DFT results

- Ge₃Sc in Cmcm, orthorhombic, neutral point defect V_Ge (site 2 of 3), 32-atom cell: r²SCAN+SOC DOS near EF (about ±0.4 eV) 0.365 states/eV per atom
- InSb2S4F, Ge substituting for Sb (5-fold site) in a sheet, 1 in 8: r²SCAN+D3(BJ)-ATM (remark: doubtful) theoretical largest energy gap near the Fermi level 0.916 eV